Simulation summary

| Compound | System | Method | Remark | Adsorption energy, defined as E(adsorbate/surface) − E(surface) − E(free adsorbate) [eV] |
|---|---|---|---|---|
| BuSH adsorbed on amorphous SiO2 with 4.1 OH per nm² | adsorbed without dissociation, 0.69/nm² | ωB97M-V//r2SCAN+rVV10 | the same calculation in r2SCAN+rVV10 missed its lab check; one small patch, and a learned potential made the glass; the surface is metastable, as it has a lower form | -0.94 |